* Ag2CaGe2 (I4/mmm, No. 139), r2SCAN structure: r²SCAN + Boltzmann transport with a constant relaxation time (remark: this method missed its lab check on Hall coefficients for a constant mean free path; the mean Hall coefficient's sign depends on the scattering that is assumed) low-field Hall coefficient R_0 for H ∥ a at T = 295 K -1.29 ×10⁻¹⁰ m³/C, low-field ordinary R_H (295 K, H ∥ c) -0.485 ×10⁻¹⁰ m³/C, orientation-averaged normal Hall coefficient at 295 K (low field, negative for n-type conduction) -1.02 ×10⁻¹⁰ m³/C